At the r²SCAN level, Sr₂PdAu₃Sn₄ in P-4m2 shows a ρ_calc of 9.06 g/cm^3.
According to r²SCAN, TiRh₄Zn₂In in P4/mmm has a CIE L* of 79, a color coordinate a* of 0.00, a CIELAB yellow-blue coordinate b* of -1 and a CIELAB chroma of 1.
At the r²SCAN level, Ca2Mg3Pd in R-3m shows an imaginary part of the interband dielectric function at 0.5 eV of 74, an imaginary part of the interband dielectric function at 0.75 eV of 52, an imaginary part of the interband dielectric function at 1 eV of 22, an imaginary part of the interband dielectric function at 1.25 eV of 18, an imaginary part of the interband dielectric function at 1.5 eV of 12 and an imaginary part of the interband dielectric function at 2 eV of 5.8.
According to HSE, Rb₆O₂BrCl in Cmmm has a theoretical band gap of 1.8 eV.
At the r²SCAN level, ScTiAg4Al2 in P4/mmm shows a number of 3d electrons per scandium atom in filled states of 2.0, a centre of gravity of the occupied Sc 3d states with respect to the Fermi energy of -2.24 eV, a number of 3d electrons per titanium atom in filled states of 3.0, a centre of gravity of the occupied Ti 3d states with respect to the Fermi energy of -1.77 eV, a number of 4d electrons per silver atom in filled states of 9.7 and a centre of gravity of the occupied Ag 4d states with respect to the Fermi energy of -5.75 eV.
At the r2SCAN+rVV10 level, C16H8Cl2N6NiO4 in P-1 shows a magnetization of 0.063 T.
According to HSE, K₂AuH₃ in C2/c has a theoretical band gap of 1.8 eV.
According to r2SCAN+rVV10, CaYAuTe2Se in Cmcm has a theoretical band gap of 0.9 eV.
According to r2SCAN+rVV10, BaSe₃ in Pc has an electron mass 9° off the a-axis of 0.21 m0, an electron effective mass at 9° from c* of 1.1 m0 and an effective mass of electrons along the crystallographic b axis of 9.9 m0.
At the r²SCAN level, Hf₂Ru₅AlB₂ in P4/mbm shows a maximum ρλ over the transport axes of 23.0 ×10⁻¹⁶ Ω m².
At the HSE level, Pu2ICl3 in C2/m shows a theoretical minimum direct band gap of 0.79 eV.
At the r²SCAN level, Ba5TiN4F2 in Amm2 shows an atomic volume of 21 Å³/atom.
According to r²SCAN, Dy3Sc2S7 in C2/m has an imaginary part of the interband dielectric function at 3 eV of 0.97 and an imaginary part of the interband dielectric function at 5 eV of 7.9.
At the r2SCAN+rVV10 level, NdTeO₃Br in P4/nmm (remark: 4f levels left out) shows a band gap pressure coefficient of -23.6 meV/GPa, a theoretical band-gap deformation potential dE_g/d ln V of 0.99 eV and a B of 42.1 GPa.
According to r2SCAN+U, ScUF₆ in Fm-3m has a magnetization M of 0.4 μB per atom.
According to HSE, C₆H₁₃FO₅ in P2₁ has a theoretical band gap of 7.2 eV.
According to r2SCAN+rVV10, Tl2HgNpI6 in R3 has a closest Np–I contact distance of 2.98 angstrom, a closest Tl–I contact distance of 3.42 angstrom and a closest Tl–Hg contact distance of 3.48 angstrom.
According to r²SCAN, Ca2Bi2O2S3 in C2/m has a stiffness coefficient c44 of 25.4 GPa, a stiffness coefficient c55 of 10.4 GPa, a stiffness coefficient c66 of 42.6 GPa, a stiffness coefficient c15 of 18.0 GPa, a stiffness coefficient c25 of 9.7 GPa and a stiffness coefficient c35 of 8.9 GPa.
According to HSE, Li₂Fe₂Cl₇ in C2/m has a theoretical minimum direct band gap of 1.08 eV.
At the r²SCAN level, LaScAs₂ in R-3m shows a La 5d contribution to N(EF) in states per eV per La atom of 0.10, a La 4f contribution to N(EF) in states per eV per La atom of 0.023, a Sc 3d contribution to N(EF) in states per eV per Sc atom of 0.075, an As 4s contribution to N(EF) in states per eV per As atom of 0.00 and an As 4p contribution to N(EF) in states per eV per As atom of 0.070.
At the HSE level, ZnSnP₂O₇ in P-1 shows a theoretical minimum direct band gap of 4.34 eV, a theoretical band gap including spin-orbit coupling of 4.25 eV and a theoretical minimum vertical band gap in the presence of SOC of 4.32 eV.
According to r²SCAN, Ag₅BiS₆ in C2/m has a 400–700 nm absorption cross section per volume of a sphere in water in the small-particle limit of 25 μm²/μm³ and a 700–1350 nm absorption cross section per volume of a sphere in water in the small-particle limit of 6.2 μm²/μm³.
At the r²SCAN level, BaPtZn in P6₃/mmc shows a number of 5p electrons per barium atom in filled states of 6.0, a centre of gravity of the occupied Ba 5p states with respect to the Fermi energy of -13.88 eV, a number of 5d electrons per platinum atom in filled states of 9.5, a centre of gravity of the occupied Pt 5d states with respect to the Fermi energy of -3.00 eV, a number of 3d electrons per zinc atom in filled states of 10 and a centre of gravity of the occupied Zn 3d states with respect to the Fermi energy of -7.53 eV.
At the r²SCAN level, BaRhAl₂ in Cmcm shows a mean net atomic charge of Ba from Bader analysis of 1.15 e, a mean net atomic charge of Rh from Bader analysis of -3.37 e and a mean net atomic charge of Al from Bader analysis of 1.11 e.